Task: estimate the r2SCAN+rVV10 result for a single layer of SnS-type SnS (at +4% biaxial strain, uniform polarization reversal at fixed lattice, s is the path length over all atoms) (remark: not checked against measurements).
Answer: energy at s = 0.2 Å relative to the initial state 47.1 meV per 4-atom cell, energy at s = 0.4 Å relative to the initial state 122.0 meV per 4-atom cell, energy at s = 0.61 Å relative to the initial state 155.5 meV per 4-atom cell, energy at s = 0.84 Å relative to the initial state 128.4 meV per 4-atom cell and energy at s = 1.07 Å relative to the initial state 98.3 meV per 4-atom cell